DFT results

Calculations on atomic chlorine on an amorphous HfO$_2$ surface with 6.7 OH groups per nm² (surface coverage 0.84 /nm²) with r²SCAN+rVV10 (remark: not checked against measurements; one small patch, and a learned potential made the glass) yield an adsorption energy, defined as E(adsorbate/surface) − E(surface) − E(free adsorbate) of -1.58 eV and an E$_{ad}$ referenced to 0.5 Cl$_2$ of -0.28 eV.
With PW6B95-D3(BJ)//ωB97X-D3(BJ), we obtain for the reactant complex of the gas-phase oxidative addition Rh(C2H4)(acac) + HCl → RhH(C2H4)(acac)Cl (singlet; acac: acetylacetonate) (remark: not checked against measurements) an enthalpy at 298 K with respect to the infinitely separated reactants of -68.5 kJ mol⁻¹.
Calculations on a Zn atom (neighbours O at 1.91, 1.93, 2.02 and 2.32 Å; nearest metal Zn at 3.11 Å; 4.58 Å from the defect) at an O vacancy (charge +1; the missing O was bonded to 2 Ga and 1 Zn; nearest metals Ga at 1.6 Å, Ga at 2.0 Å, Zn at 2.3 Å, Zn at 3.5 Å and Ga at 3.6 Å) in amorphous In-Ga-Zn-O (In:Ga:Zn = 1:1:2) with HSE06 on r²SCAN geometries (remark: not checked against measurements; a learned potential made the glass; the isotropic part lacks core polarization; this form is never the stable one in HSE06) yield a zinc-67 isotropic hyperfine constant of 7.9 MHz, a zinc-67 principal hyperfine parameter A of smallest magnitude of 7.2 MHz, a ⁶⁷Zn hyperfine coupling A$_{yy}$ (intermediate-magnitude principal value) of 7.5 MHz and a ⁶⁷Zn hyperfine tensor eigenvalue of greatest magnitude of 9.1 MHz.
Calculations on interstitial N in the Ir(100) subsurface (N areal density 1.7 nm⁻², energetically preferred site between 2.15 and 4.3 Å deep) with rev-vdW-DF2 (remark: the real surface reconstructs, unlike this one) yield a signed vertical distance of N above the clean slab's top atoms of -2.72 angstrom, a shortest d(N–Ir) of 1.92 angstrom and a N Bader charge of -0.82 e.